Computed values

HSE06 predicts that the (11-20) face of Al5P3N2 (space group R3m, rhombohedral) (film thickness 5.4 Å) has an electron affinity (EA) of 4.4 eV.